Computed values

1. O6Sb2U [C2/m, no. 12], 2D slab, 2-layer: HISS ionization potential 6.8 eV
2. MnFe4PdNi4 [P4mm], Pt substituting for Fe (site 2 of 4), 25% Pt: r²SCAN (remark: doubtful) net spin moment of the cell 16.64 μB
3. Y2Zn2In [P4/mbm], neutral Zn-on-In antisite, 30-atom cell, from the pure elements: r²SCAN formation energy 0.9 eV
4. InSn4Ti4Tl3 [Cm, no. 8]: PET-OMat-S (machine-learned potential) formation energy 0.0 eV/atom
5. CuFeNi2Ru2 [C2, no. 5]: GGA-PBEsol (remark: not the ground state) density 10.45 g/cm³, mean distance to the nearest neighbour 2.515 Å, lattice constant a 4.394 Å, lattice constant b 7.622 Å, lattice constant c 4.379 Å, β of the conventional cell 107.9 °
6. shcherbinaite (O5V2), substitutional As impurity at the O site (1-fold site), on 1 of 20 sublattice sites: r²SCAN (remark: doubtful) largest spin moment on one atom 0.964 μB
7. Hf2Mo2C3 [P-1], neutral C vacancy (next to 3 Hf and 3 Mo), 35-atom cell, from the pure elements: rev-vdW-DF2 (remark: doubtful: it includes the strain energy of another functional's geometry) formation energy 1.9 eV
8. Cd6SSe4Te [C2, no. 5]: PET-MAD-S 1.6 (machine-learned potential) formation energy -0.7 eV/atom
9. KO6RuTe [P312, no. 149]: SevenNet-0 (machine-learned potential) (remark: not the ground state) bulk modulus 45 GPa
10. ordered Sn0.5Si3.5C [Cm, no. 8]: GFN1-xTB (tight binding) volume 18 Å³/atom
11. BeAcGeH [P3m1], neutral Ge-on-Be antisite, 36-atom cell: HSE computed gap between filled and empty levels 0.026 eV
12. Au3MgZr2 [P4/mmm, no. 123], (110)-oriented surface, film thickness 8.7 Å: r²SCAN+D3(BJ) density of states within about 0.2 eV of the Fermi level 0.881 states/eV per atom
13. Ga2Ni2Sr, slab model of the (101) surface, ~12 Å thick, indexed on the ordered crystal's axes, outermost Ga replaced by Si: GGA-PBEsol mean distance to the nearest neighbour 2.406 Å, height between the outermost atoms 9.993 Å, distance from a replaced site to the nearest atom of the rest of the film 2.201 Å
14. Cu2AsCl [P3m1], (11-20) surface, 10.0 Å film: BLYP work function 4.9 eV
15. Ba2MgB2S6 [C2/m], (100) surface, 9.9 Å film: r²SCAN ionization potential 4.4 eV
16. F6MgMn2 [R-3, no. 148]: PET-OMat-S (machine-learned potential) volume 16 Å³/atom
17. Ir7Rh3 [P-1]: optB88-vdW density of states within about 0.4 eV of the Fermi level 1.074 states/eV per atom
18. MoTa3 [Pmma, no. 51]: vdW-DF-cx density of states within about 0.2 eV of the Fermi level 0.919 states/eV per atom
19. GeNi4S8Sn [F-43m, no. 216]: PET-OMat-S (machine-learned potential) formation energy -0.3 eV/atom
20. Mg2RhZr [P4mm, no. 99]: PET-MAD-S 1.6 (machine-learned potential) (remark: doubtful: it relaxed to a cell whose proportions differ from the given one's by over 8%) volume 19 Å³/atom
21. C7Nb2Ta4Ti [Cm, no. 8], neutral Ta antisite on the Nb site (site 2 of 2), 42-atom supercell: optB88-vdW (remark: doubtful) density of states within about 0.4 eV of the Fermi level 0.343 states/eV per atom
22. NbSbTi2 [P4/mmm, no. 123], (110)-oriented surface, film thickness 7.3 Å: GGA-PBEsol computed band gap 0.0 eV
23. ordered MgSe0.5Te0.5 [R3m, no. 160]: PET-OMat-S (machine-learned potential) volume 31 Å³/atom
24. Au2Se4SiSr [I222, no. 23], (010)-oriented surface, film thickness 11.6 Å: GGA-PBEsol ionization potential 5.0 eV